Computed values

non-crystalline InGaZnO4, O atom (bonded to 1 In, 1 Ga and 1 Zn; 2.67 Å from the defect) at an O vacancy holding one H (charge -1; as H on metal; the missing O was bonded to 1 In, 1 Ga and 2 Zn; nearest metals Zn at 1.9 Å, Zn at 2.1 Å, In at 2.7 Å, Ga at 2.7 Å and Zn at 3.1 Å) by LAK on r²SCAN geometries (remark: such values missed their lab check; a learned potential made the glass; metals trap two of the electrons, and in HSE06 such forms are almost never as stable as charge +1) -> NQCC C_Q for ¹⁷O 4.64 MHz